DFT (PBEsol) gives Co4Pt2Cu3Ni3 in #25 (superlattice period 1 + 1) a volume per atom of 11.6 Å^3/atom.
MACE-MPA-0 (machine-learned potential) gives CsAuSeS in #10 (superlattice period 4 + 4) a volume per atom of 33.4 Å^3/atom.
PET-MAD-S 1.6 (machine-learned potential) predicts that Mg3ZnS4 in #215 has a volume per atom of 21.9 Å^3/atom.
DFT (r2SCAN) gives MnZnMo2O8 in #2 (superlattice period 2 + 2) a volume per atom of 11.1 Å^3/atom.
PET-OMAD-S (machine-learned potential) gives Nb3V3Ru2 in C2/m (2 + 2 superlattice) a volume per atom of 14.7 Å^3/atom.
DFT (PBEsol) gives K2AlInSb2 in #10 (superlattice period 2 + 2) a volume per atom of 33.9 Å^3/atom.
DFT (PBEsol) gives PbS2 in Pnnm a volume per atom of 27.2 Å^3/atom.
DFT (r2SCAN) gives MgAuB4 in #191 (superlattice period 1 + 1) a volume per atom of 10.0 Å^3/atom.